First-principles data

We ran HSE06 hybrid DFT on Mg4 S1 Se2 Te2 Zn1 (space group #1) and found that its ΔH$_{mix}$ relative to Mg$_{4}$ZnSSe$_{4}$ (P1) and Mg$_{4}$ZnSTe$_{4}$ (P1) is 14.42 meV per atom.